| formula | symmetry | case | method | remark | net spin on all the Ge atoms [electrons] | net spin on all the Si atoms [electrons] |
|---|---|---|---|---|---|---|
| zinc-blende SiGe | F-43m | interstitial Ge, an ordered alloy, charge +1, spin 1/2, about Cs symmetry | DD-PBE0 on HSE06 geometries | this charge is never the stable one | 0.38 | 0.62 |